Simulation summary

According to r2SCAN+rVV10, C12H24Al2F12N24Zn3 (R-3, no. 148) has a hole mass (in the ab plane) of 30 m_e and a hole mass (along c) of 5.1 m_e.